Calculated properties

ZrTi5Sn2O (space group Cm, No. 8)
functional: DFT-r2SCAN
volume: 16.8 Å³/atom

Mg2Zn3Se5 (space group Imm2, No. 44)
functional: SevenNet-0+D3(BJ) (machine-learned potential)
E_form: -0.89 eV/atom

TaV3Pd4 (space group Pmm2, No. 25)
functional: DFT-r2SCAN
density: 10.67 g/cm^3
mean nearest-neighbour distance: 2.596 Å

CsNaLaRuO6 (space group F-43m, No. 216)
functional: SCAN+rVV10
computed band gap: 0.00 eV

L12 PtCu3
functional: WC
mean density of states in a window of roughly ±0.2 eV centred on E_F: 0.485 states/eV per atom

MoWIr4Si2 (space group P4/mmm)
functional: DFT-r2SCAN
E_form: -0.43 eV/atom

Hg4STe3 (space group P-43m, No. 215), +1.5% biaxial strain in the (001) plane, other dimensions held
functional: GAM
strain energy: 2.566 meV per atom
mean biaxial stress (tension positive): 0.872 GPa

CaNiBr6 (space group R-3, No. 148)
functional: HSE12s
remark: doubtful
average electron effective mass: 2.31 m₀

PbGe2Se2Te (space group P3m1, No. 156)
functional: DFT (LDA)
directionally averaged hole effective mass (harmonic mean): 0.094 m₀

GeNi6Ga (space group P4/mmm, No. 123)
functional: MACE-MPA-0 (machine-learned potential)
E_form: -0.29 eV/atom

Pb2SnCd2Se5 (space group I4mm, No. 107)
functional: N12
mean density of states in a window of roughly ±0.2 eV centred on E_F: 0.100 states/eV per atom

AlGeTe3 (space group P-31m, No. 162)
functional: PBEsol+D3
remark: doubtful
directionally averaged hole effective mass (harmonic mean): 0.546 m₀

Zn3Bi2 (space group P-3m1)
functional: DFT-PBEsol
density: 8.734 g/cm^3
mean nearest-neighbour distance: 2.818 Å
lattice constant a: 4.248 Å
unit-cell parameter c: 7.473 Å
mean distance d_avg of the 7 nearest atoms from the Bi site: 2.880 Å

PdNi7Ge4 (space group P-3m1)
functional: r2SCAN+rVV10
mean density of states in a window of roughly ±0.4 eV centred on E_F: 0.512 states/eV per atom

In3GaTeSe3 (space group R3m, No. 160), -1.6% uniaxial strain along [11-20]
functional: rev-vdW-DF2
volume: 29.8 Å³/atom

Zn2InP2 (space group I4/mmm, No. 139)
functional: PET-OMAD-S (machine-learned potential)
remark: without LO-TO splitting
highest phonon wavenumber at q = 0 (without LO–TO splitting): 259 1/cm

MnFe14Al (space group Cmmm, No. 65)
functional: DFT-r2SCAN
remark: doubtful: it includes the strain energy of another functional's geometry
E_form: 0.03 eV/atom

MnPt3 (space group P4/mmm), +2.4% biaxial strain in the (001) plane
functional: DFT-r2SCAN
remark: doubtful
strain energy: 14.33 meV per atom

T′-La2CuO4 (space group I4/mmm)
functional: DFT-r2SCAN
remark: doubtful: it includes the strain energy of another functional's geometry
E_form: -2.93 eV/atom

zirconium orthogermanate (space group I41/a, No. 88), +6.75% shear strain between [100] and [001]
functional: DFT-HSE06
mean nearest-neighbour distance: 1.826 Å
shortest O–neighbor distance in the first coordination shell: 1.766 Å
d_max from O to its first coordination shell: 1.770 Å

Pt2PbSn (space group Fdd2)
functional: DFT-PBEsol
density: 14.19 g/cm^3
mean nearest-neighbour distance: 2.734 Å
lattice constant a: 10.91 Å
lattice constant b: 14.58 Å
unit-cell parameter c: 8.431 Å
mean distance d_avg of the 6 nearest atoms from the Pb site: 2.841 Å

CdZn4S2Te3 (space group Cm, No. 8)
functional: DFT-r2SCAN
remark: doubtful
directionally averaged hole effective mass (harmonic mean): 0.267 m₀

ScIn2SiSe2 (space group C2/c, No. 15), at 1 GPa
functional: DFT-PBEsol
volume: 22.5 Å³/atom

CrFeH (space group Pmma, No. 51), -0.75% biaxial strain in the (100) plane
functional: DFT-HSE06
mean density of states in a window of roughly ±0.2 eV centred on E_F: 0.484 states/eV per atom